First-principles data

PBE0-D3(BJ)//ωB97X-D3(BJ) predicts that the gas-phase dissociative electron attachment e⁻ + InCl2(NSi2H6) → InCl2 + NSi2H6⁻ (remark: not checked against measurements) has a thermochemical threshold energy at 0 K of 0.19 eV.
RPBE + dilute-defect thermodynamics predicts that Si on the Hf site (Si(Hf)) in orthorhombic HfSi₂ (hafnium disilicide) (Cmcm, No. 63) (remark: not checked against measurements) has an effective formation energy at low temperature (stoichiometric crystal) of 1.45 eV.
DD-RSH-CAM predicts that interstitial Zn in zinc-blende InSb (F-43m) has a distance from the Zn atom to its nearest neighbour, Sb (charge +2) of 2.70 Å and a distance from the Zn atom to its nearest neighbour, Sb (charge +1) of 2.80 Å.
harmonic transition-state theory on r2SCAN+rVV10//rev-vdW-DF2 gives the reaction CN* → C* + N* on Si-terminated Mo₃Si(110) (remark: the same calculation in rev-vdW-DF2 missed its lab check on barriers; the barrier may be too low, as DFT didn't follow the whole path) a log10 of the forward rate constant in s⁻¹ (200 °C) of 0.0, a log10 of the forward rate constant in s⁻¹ (300 °C) of 2.2, a log10 of the forward rate constant in s⁻¹ (400 °C) of 3.8 and a log10 of the backward rate constant in s⁻¹ (300 °C, per site at unit coverages) of 6.3.
ωB97M-V/SMD//B3LYP-D4 gives Si-Si scission by HF₂⁻(aq) (Si model cluster: Si(OH)₃-SiH₂OH) (3 further explicit waters, etchant at 1 mol/L, associative path) (remark: this method missed its lab check) a Gibbs energy of the product complex relative to the separated reactants (25 °C) of -132.8 kJ/mol.
transition-state theory on rev-vdW-DF2//r2SCAN+rVV10 gives the reaction [C4H9O3P]H* + MoCl5 → [C4H9O3P]MoCl4* + HCl at a full inhibitor layer of butylphosphonic acid (bound by BuPO3H2 + OH* → PC4H10O3* + H2O; 3.4 per nm²) on amorphous SiO₂ surface bearing 4.1 OH groups per nm² (1.45 nm² cell, gas at 10 Pa) (remark: not checked against measurements; a chelated product may be lower; one patch of a glass that a learned potential made; the slab has a lower form; with estimated vibrations) a Arrhenius activation energy of desorption of the gaseous product (400 °C) of 0.69 eV and a log10 of the rate constant of desorption of the gaseous product in s⁻¹ (400 °C) of 11.1.
ωB97M-V//r2SCAN+rVV10 predicts that bis(cyclopentadienyl)ruthenium adsorbed on amorphous Ta₂O₅ surface bearing 4.7 OH groups per nm² (1.27 nm² cell) (remark: not checked against measurements; one patch of a glass that a learned potential made; the slab has a lower form) has a molecular adsorption energy (negative if bound) of -1.20 eV.
rev-vdW-DF2 gives dissociation of adsorbed CH₃NH₂ into CH₃NH* and H* on Al-terminated RuAl(100) (remark: this method missed its lab check; the program warned about an electronic state) an activation barrier from the adsorbed reactant of 0.99 eV.
rev-vdW-DF2 gives solid Ti(C5Me5)(C7H15N2)(Me)2 (C7H15N2 has SMILES CCN=C[N-]C(C)(C)C) (molecular crystal, space group P21/c, 4 formula units per primitive cell, hypothetical packing copied from the Zr analogue, an ordered model of a disordered crystal) a mean Ti-N bond length of 2.185 Å, a mean Ti-C bond length of 2.324 Å, a shortest intermolecular H-H contact of 2.11 Å, a shortest intermolecular C-H contact of 2.89 Å and a shortest intermolecular C-C contact of 3.50 Å.
r2SCAN-D4//ωB97X-D3(BJ) predicts that the gas-phase oxidative addition Rh(CH2CHCH2)(CO)2 + H2 → RhH2(CH2CHCH2)(CO)2 (remark: the same calculation in ωB97M-V missed its lab check on activation energies) has a transition-state enthalpy at 298 K (relative to the separated reactants, singlet path, step 1 of 2) of 33.8 kJ/mol.
rev-vdW-DF2 on r2SCAN+rVV10 geometries gives the reaction Hf-O + H2O → Hf-OH + H-O of one molecule with one Hf-O bond in HfO₂ glass (at one 1.92 Å bond picked for a low transition state and for a low product, with the attacked Hf bonded to 7 O, and the leaving O to 2 Hf at an angle of 113° to the bond) (remark: the same calculation in r2SCAN+rVV10 missed its lab check on reaction energies; a learned potential made the glass; other bonds change too; the search is unsure in glasses with a metal; the attacked bond doesn't fully break) a reaction energy (from the free gas and the empty glass, negative if favourable) of -1.09 eV.
ωB97M-V//r2SCAN+rVV10 gives MeOH adsorbed on a free monolayer of WSe2 (coverage 0.66 per nm², intact) (remark: not checked against measurements) an adsorption energy (negative if bound) of -0.26 eV.
r2SCAN + Boltzmann transport with a constant mean free path predicts that beta-calcium digermanide (r2SCAN structure) (remark: not checked against measurements) has a transverse orbital magnetoresistance Δρ/ρ (averaged over three axes, with field times mean free path at 100 T nm) of 2.5 %, a transverse orbital magnetoresistance Δρ/ρ (averaged over three axes, with field times mean free path at 1000 T nm) of 110 %, a longitudinal orbital magnetoresistance Δρ/ρ (averaged over three axes, with field times mean free path at 100 T nm) of 0.82 % and a longitudinal orbital magnetoresistance Δρ/ρ (averaged over three axes, with field times mean free path at 1000 T nm) of 19 %.
HSE06 on r2SCAN geometries gives an O atom (bonded to 4 Zn; 3.71 Å from the defect) at an O vacancy holding one H (charge -1; as H on metal; the missing O was bonded to 3 In and 1 Zn; nearest metals In at 1.7 Å, In at 2.3 Å, In at 2.5 Å, In at 2.5 Å and Zn at 3.5 Å) in amorphous In-Zn-O with In:Zn = 1:1 (remark: such values missed their lab check; a learned potential made the glass; it may ionize in a larger cell; metals trap two of the electrons, and in HSE06 such forms are almost never as stable as charge +1; the sign means little, as η is near 1) a quadrupole coupling C_Q of ¹⁷O of 2.31 MHz.
scalar-relativistic r2SCAN gives an isolated system of one neutral beryllium atom and one neutral technetium atom (lowest electronic state found, the interaction energy over the bare nuclei's repulsion) (remark: not checked against measurements; r2SCAN's free Tc atom has a configuration that isn't the lowest in CCSD(T)) a screening function (1.3 Å apart) of 0.00337, a screening function (1.4 Å apart) of 0.00198, a screening function (1.5 Å apart) of 0.000916, a screening function (1.6 Å apart) of 0.000116, a screening function (1.8 Å apart) of -0.000832 and a screening function (2 Å apart) of -0.00115.
r2SCAN+rVV10 on rev-vdW-DF2 geometries predicts that an ordered monolayer of the carboxylic acid C13H26O2 (R-COOH → RCOO* + ½ H2, R = dodecyl) on bare Au(111) (3.92 molecules per nm², 2 per cell) (remark: this kind of calculation missed its lab check; such changes were mostly too negative; without the herringbone reconstruction) has a change in work function on coating of -0.66 eV.